With CCSD(T)//ωB97X-D3(BJ), we obtain for the gas-phase dissociative ionization e⁻ + MoCl4(OMe) → MoCl3(OMe) + Cl⁺ + 2 e⁻ (remark: not checked against measurements; some of this molecule's thresholds have a large triples correction) a reaction threshold energy from thermochemistry at 0 K of 15.30 eV.
Calculations on an Y–Zr defect pair (Y_Hf–Zr_Hf) in HfO₂ in Pca2₁ (charge 0, spin 1/2, about C1 symmetry, nucleus: O with 2 Hf at 2.02 to 2.13 Å and 1 Y at 2.43 Å, 2.35 Å from the atom with the most spin) with r²SCAN on HSE06 geometries (remark: the electron may be partly the host's own) yield a ¹⁷O quadrupolar coupling constant C_Q of -5.53 MHz and a Voronoi spin population of the atom of 0.351 electrons.
With r²SCAN with semicore states, we obtain for an O atom (bonded to 3 Ga and 1 Zn at 1.90 to 2.10 Å) in amorphous In-Ga-Zn-O (In:Ga:Zn = 1:4:1) (quenched sample no. 8, free of defects) (remark: such values missed their lab check; a learned potential made the glass; the sign means little, as η is near 1) a C_Q (e²qQ/h) of ¹⁷O of -3.15 MHz.
Calculations on the band of the Ge-H stretch of GeH bonded to three Ge (2 modes per cell) beside the reacting site before the step H2S(g) → SH* + H* (at two bonded surface atoms (bare Ge and bare Ge)) on otherwise H-covered Ge(110) (1.4 nm² cell) with PBEsol yield a mean internuclear distance r of the bonds taking part in the stretch of 1.555 Å.